First-principles data

Zn(C2H5)(acac) adsorbed on Pt(111), acac: acetylacetonate / detailed balance with unit sticking on r2SCAN+rVV10//rev-vdW-DF2 (remark: the same calculation in rev-vdW-DF2 missed its lab check on binding energies; a bond is so stretched that an adsorbate may be little more than its pieces; a pose with a barely broken bond is lower; some starts fell apart, so it may be short-lived) / log10(kd/s⁻¹) for desorption at 200 °C -14.1 / log10(kd/s⁻¹) for desorption at 300 °C -8.2 / log10(kd/s⁻¹) for desorption at 400 °C -4.0
atomic Cl adsorbed on Al-terminated D023-ZrAl3(110) / detailed balance with unit sticking on RPBE//rev-vdW-DF2 (remark: the same calculation in rev-vdW-DF2 missed its lab check on binding energies) / log10(kd/s⁻¹) for desorption at 200 °C -25.0 / log10(kd/s⁻¹) for desorption at 300 °C -18.2 / log10(kd/s⁻¹) for desorption at 400 °C -13.4
Ti(CH3CH(CH3)O)4 adsorbed on Si-terminated C54-TiSi2(111) / detailed balance with unit sticking on r2SCAN+rVV10//rev-vdW-DF2 (remark: the same calculation in rev-vdW-DF2 missed its lab check on binding energies) / log10(kd/s⁻¹) for desorption at 200 °C -0.4 / log10(kd/s⁻¹) for desorption at 300 °C 3.3 / log10(kd/s⁻¹) for desorption at 400 °C 5.9
SiCl3I on a tetragonal MoSi2(110) surface terminated by both Mo and Si atoms / detailed balance with unit sticking on rev-vdW-DF2 (remark: this method missed its lab check on binding energies) / log10(kd/s⁻¹) for desorption at 200 °C -7.2 / log10(kd/s⁻¹) for desorption at 300 °C -3.1 / log10(kd/s⁻¹) for desorption at 400 °C -0.3
CH3C(CH3)NH on Al-terminated Ni2Al3(10-11) / detailed balance with unit sticking on RPBE//rev-vdW-DF2 (remark: the same calculation in rev-vdW-DF2 missed its lab check on binding energies) / log10(kd/s⁻¹) for desorption at 200 °C 4.7 / log10(kd/s⁻¹) for desorption at 300 °C 7.1 / log10(kd/s⁻¹) for desorption at 400 °C 8.8
CH3CH(CH3)NCCH2 on a NiSi(010) surface terminated by both Ni and Si atoms (indexed with b < a < c) / detailed balance with unit sticking on RPBE//rev-vdW-DF2 (remark: the same calculation in rev-vdW-DF2 missed its lab check on binding energies) / log10(kd/s⁻¹) for desorption at 200 °C 4.4 / log10(kd/s⁻¹) for desorption at 300 °C 7.0 / log10(kd/s⁻¹) for desorption at 400 °C 8.8